Simulation summary

the reaction Rh(hfac)* + H* → Rh* + Hhfac* on Rh(111) (Hhfac: hexafluoroacetylacetone (enol), hfac: hexafluoroacetylacetonate) was studied in rev-vdW-DF2 (remark: the saddle is only one stage's, and another may be higher; DFT didn't follow the whole path), where its stretched Rh-O bond length in the TS geometry (bond breaking) equals 2.11 Å, its oxygen-hydrogen distance in the activated complex (bond being formed) equals 1.47 Å, its absolute value of the transition-state imaginary frequency, frozen slab equals 764 1/cm, its transition-state net Bader charge of the adsorbate equals -0.45 e and its zero-point energy correction to the forward activation energy equals -0.05 eV. Within DFT (PBEsol), a Sb atom occupying a Cu lattice site (SbCu) in θ-Al₂Cu (space group I4/mcm) (remark: not checked against measurements) is found to have a P_min, lowest principal value of the elastic dipole tensor Pij (P > 0 for expansion) of 11.5 eV, a middle principal value of the elastic dipole tensor Pij (positive = expands the crystal) of 11.5 eV and an elastic dipole tensor, max. principal value (> 0 for expansion) of 19.4 eV. A Ti atom occupying an In lattice site (TiIn) in GaInZnO₄ (space group R3m) (atoms exchanged with reservoirs of the pure elements) was studied in HSE06 hybrid DFT (remark: a hybrid suits this metal reservoir poorly; not checked against measurements), where its ΔHf (EF = E_VBM + Eg/2) equals -4.88 eV, its most stable charge state with the Fermi level at midgap equals 1 e and its defect formation energy of the +1 charge state for EF at the valence band edge equals -6.40 eV. Within HSE06-D3(BJ)//r²SCAN+rVV10, an inhibitor layer of (dimethylamino)trimethylsilane (bound by SiMe3(NMe2) + H* → SiC3H9* + C2H7N) on hydroxylated wurtzite ZnO(0001) (5.6 bridging OH/nm²) (in-plane cell area 1.44 nm²) (remark: r2SCAN+rVV10 missed its lab check on layers' densities and losses; this layer may not form) is found to have a saturation coverage, until sites run out or further molecules gain over 0.5 eV less than the first of 2.8 molecules per nm². Tris(dimethylamino)silane adsorbed on a full inhibitor layer of butanethiol (bound by BuSH → C4H9* + S* + ½ H2; 2.7 per nm²) on pristine W(110) (in-plane cell area 1.48 nm²) was studied in transition-state theory on r²SCAN+rVV10 (remark: not checked against measurements; with estimated vibrations), where its Arrhenius Ea for molecular desorption at 250 °C equals 0.76 eV, its log10(ν_des / s⁻¹) for desorption of the intact molecule at 250 °C equals 18.3, its lg(k_des/s⁻¹), molecular desorption, T = 150 °C equals 9.3, its lg(k_des/s⁻¹), molecular desorption, T = 250 °C equals 11.0 and its lg(k_des/s⁻¹), molecular desorption, T = 350 °C equals 12.2. An O atom (bonded to 2 Ga and 1 Zn at 1.82 to 2.01 Å) in amorphous In-Ga-Zn oxide (In:Ga:Zn = 5:1:3) (defect-free, quenched sample 3) was studied in HSE06 on r²SCAN geometries (remark: such values missed their lab check; a learned potential made the glass), where its ¹⁷O C_Q equals 4.60 MHz. Within rev-vdW-DF2, CH3N adsorbed on Si-terminated ZrSi2(021) (axes c < a < b) is found to have a q_Bader(ads) of -1.31 e, a change in work function due to adsorption of one adsorbate per 0.92 nm² of -0.36 eV and an upper end of the adsorbate's harmonic vibrational spectrum of 2989 1/cm. the gas-phase ion-pair formation e⁻ + Me2S → SMe⁻ + CH3⁺ + e⁻ (parent molecule: dimethyl sulfide) was studied in PBE0-D3(BJ)//ωB97X-D3(BJ) (remark: not checked against measurements), where its thermochemical onset at 0 K equals 11.34 eV. Within HSE06 + Boltzmann transport with a constant mean free path, Os2Al3 (space group I4/mmm) (r2SCAN structure) (remark: not checked against measurements) is found to have an orbital MR (B ⊥ I, Bλ = 100 T nm, three-axis average) of 0.39 %, an orbital MR (B ⊥ I, Bλ = 1000 T nm, three-axis average) of 21 %, a longitudinal orbital magnetoresistance Δρ/ρ at Bℓ = 100 T nm, averaged over three axes of 0.12 % and a longitudinal orbital magnetoresistance Δρ/ρ at Bℓ = 1000 T nm, averaged over three axes of 7.2 %. Within r²SCAN-D4//PBE0-D3(BJ), the gas-phase reaction IrCp(cod) → IrCp + cod (cod: 1,5-cyclooctadiene) (remark: not checked against measurements) is found to have a bond-breaking enthalpy at 298 K of 494.7 kJ/mol. Within r²SCAN+rVV10, the etch step (*Ge)2(*GeH)GeF + HF(g) → (*Ge)2GeF2 + *GeH2 (HF breaking the Ge-Ge dimer bond) on Ge(100)-2×1 with the dangling bond of every dimer atom saturated by one H (A_cell = 1.28 nm²) is found to have a ZPE correction to Ea (adsorbed state → TS) of -0.08 eV, a vibrational zero-point correction to the saddle-point energy relative to the infinitely separated reactants of 0.00 eV, a zero-point contribution to the adsorption energy of the reactant of 0.07 eV and a ZPE correction to the reaction energy (separated reactants → product) of 0.01 eV. The removal of one surface atom as AlF(g) on aluminum (100) surface, bare before adsorption, with 9.4 × 10¹⁴ F atoms/cm² adsorbed (1.27 nm² slab cell) was studied in RPBE//r²SCAN+rVV10 (remark: not checked against measurements; a rebuilt layer, which a real surface needn't reach; an upper bound), where its energy required for removal at the least strongly held site found, any ligands being taken from the surface equals 1.98 eV. single Cd adatom on a free-standing pristine 1T-PtSe₂ monolayer was studied in rev-vdW-DF2 on r²SCAN+rVV10 geometries (remark: not checked against measurements), where its energy barrier for passing through the monolayer from the landing site equals 2.10 eV. gaseous YI3⁺ (doublet, cation of: yttrium triiodide) was studied in ωB97X-D3(BJ), where its harm. freq. (mode 1/6, ascending) equals 31 1/cm, its harm. freq. (mode 2/6, ascending) equals 35 1/cm, its harm. freq. (mode 3/6, ascending) equals 106 1/cm, its harm. freq. (mode 4/6, ascending) equals 178 1/cm, its harm. freq. (mode 5/6, ascending) equals 218 1/cm and its harm. freq. (mode 6/6, ascending) equals 286 1/cm. Within HSE06 on r²SCAN geometries, a Zn atom (bonded to 4 O; 2.08 Å from the defect) at an O vacancy holding one H (charge -1; as H on metal; the missing O was bonded to 1 In and 3 Zn; nearest metals Zn at 1.5 Å, Zn at 2.0 Å, Zn at 2.1 Å, In at 2.1 Å and In at 3.5 Å) in indium zinc oxide (amorphous, 1 In per 3 Zn) (remark: such values missed their lab check; a learned potential made the glass; it may ionize in a larger cell; metals trap two of the electrons, and in HSE06 such forms are almost never as stable as charge +1; the sign means little, as η is near 1) is found to have a ⁶⁷Zn quadrupolar coupling constant C_Q of -30.9 MHz. the reaction N2H4* + O* → NH2NH* + OH* on Ru(0001) precovered with 9.8 O per nm² (1.02 nm² cell) was studied in optB88-vdW//rev-vdW-DF2 (remark: not checked against measurements), where its ΔEr (each adsorbed species calculated separately) equals -0.13 eV.